DFT results

Within LDA, a sulfur atom occupying a nitrogen lattice site (next to 1 Al, 1 In and 4 Sc) in InSc₂AlN₄ (#139) (1 of 16 replaced) (remark: doubtful: it includes the strain energy of another functional's geometry) is found to have a substitution energy of 1.97 eV.